Computed values

CCr<sub>2</sub>Pd<sub>2</sub> (R-3m) by DFT-HSE06 (remark: doubtful: it includes the strain energy of another functional's geometry) → heat of formation 0.37 eV per atom
SnGeSe3 (P21/c), sheet, 1 layer by DFT (LDA) (remark: doubtful: it includes the strain energy of another functional's geometry) → heat of formation -0.21 eV per atom
CoLa<sub>2</sub>Pt<sub>6</sub>Rh<sub>3</sub> (C2/m) by SevenNet-0 (machine-learned potential) (remark: not the ground state) → heat of formation -0.57 eV per atom
Co<sub>4</sub>Ge<sub>6</sub>Ti (I-42m) by MACE-MPA-0 (machine-learned potential) → heat of formation -0.25 eV per atom
Ba<sub>2</sub>InZn (Fm-3m) by DFT-HSE06 (remark: doubtful: it includes the strain energy of another functional's geometry) → heat of formation -0.30 eV per atom
CuGaHg<sub>2</sub>Te<sub>4</sub> (I-42m) by PBEsol+D3(BJ) (remark: doubtful: it includes the strain energy of another functional's geometry) → heat of formation -0.10 eV per atom
Al<sub>2</sub>Ga<sub>2</sub>InP<sub>3</sub>Sb<sub>2</sub> (C2) by MS2 (remark: doubtful: it includes the strain energy of another functional's geometry) → heat of formation -0.30 eV per atom
Bi4Ge3O12 (I-43d) by DFT-HSE06 (remark: doubtful: it includes the strain energy of another functional's geometry) → heat of formation -1.53 eV per atom
ScZrTiAl (P4/nmm) by DFT-PBEsol → heat of formation -0.24 eV per atom
AuCu<sub>2</sub>S<sub>4</sub>Si (I-42m) by r2SCAN+SOC (remark: doubtful: it includes the strain energy of another functional's geometry) → heat of formation -0.43 eV per atom
Zr12PdIn3 (P4/mmm) by r2SCAN+SOC (remark: doubtful: it includes the strain energy of another functional's geometry) → heat of formation -0.28 eV per atom
Cd2HgS2Se (Cmc21) by SevenNet-l3i5 (machine-learned potential) → heat of formation -0.48 eV per atom
BiIn<sub>5</sub> (R32) by PET-MAD-S 1.6 (machine-learned potential) → heat of formation 0.04 eV per atom
Mg8N4HF3 (R-3m) by WC (remark: doubtful: it includes the strain energy of another functional's geometry) → heat of formation -1.47 eV per atom
RuRhCrFeP4 (Pm) by MACE-MPA-0 (machine-learned potential) → heat of formation -0.56 eV per atom
I<sub>6</sub>Li<sub>2</sub>Pd (P-31m), free-standing 2D crystal, 1 layer by SCAN (remark: doubtful: it includes the strain energy of another functional's geometry) → heat of formation -0.85 eV per atom
FeGa<sub>12</sub>Ni<sub>3</sub> (Amm2) by DFT-PBEsol → heat of formation -0.25 eV per atom
Ti2V2C3 (C2/m) by DFT-HSE06 (remark: doubtful: it includes the strain energy of another functional's geometry) → heat of formation -0.88 eV per atom
Ga<sub>3</sub>RuZr<sub>2</sub> (P6<sub>3</sub>/mmc) by DFT-PBEsol → heat of formation -0.63 eV per atom
LuZrCoNiAl (Pmm2) by MACE-MPA-0 (machine-learned potential) → heat of formation -0.50 eV per atom
Al<sub>3</sub>Co<sub>2</sub>Rh (P4/mmm) by DFT-r2SCAN → heat of formation -0.75 eV per atom
EuGeLi<sub>2</sub>S<sub>4</sub> (I-42m) by DFT-PBEsol → heat of formation -1.28 eV per atom
Cd<sub>2</sub>Hg<sub>2</sub>MgTe<sub>5</sub> (Imm2) by vdW-DF-C09 (remark: doubtful: it includes the strain energy of another functional's geometry) → heat of formation -0.32 eV per atom
CaAu2AgAl2 (P-3m1) by TM (remark: doubtful: it includes the strain energy of another functional's geometry) → heat of formation -0.41 eV per atom